With r2SCAN shifted to the HSE06 gap + SOC, we obtain for PbCd4O5 (space group I4/m) a theoretical onset above band gap of 0.86 eV, an onset of direct absorption at 10 per μm of 2.33 eV, a direct absorption at 589 nm of 0.00 per μm and an efficiency of an ideal solar cell 0.5 μm thick by direct absorption of 8.9 %. Calculations on platinum disulfide (PtS2) (space group R-3m, #166) with r2SCAN+rVV10 shifted to the HSE06 gap yield a theoretical onset above band gap of 0.26 eV, an onset of direct absorption at 10 per μm of 2.36 eV, a direct absorption at 589 nm of 3.3 per μm and an efficiency of an ideal solar cell 0.5 μm thick by direct absorption of 18.7 %. With r2SCAN+U shifted to the HSE06 gap, we obtain for VNb6In2Cl18 (space group R-3, #148) a theoretical onset above band gap of 0.09 eV, an onset of direct absorption at 10 per μm of 1.40 eV, a direct absorption at 589 nm of 2.0 per μm and an efficiency of an ideal solar cell 0.5 μm thick by direct absorption of 26.0 %. With r2SCAN shifted to the HSE06 gap, we obtain for AuKH (space group C2/m, #12) a theoretical onset above band gap of 0.26 eV, an onset of direct absorption at 10 per μm of 3.58 eV, a direct absorption at 589 nm of 2.8 per μm and an efficiency of an ideal solar cell 0.5 μm thick by direct absorption of 22.7 %.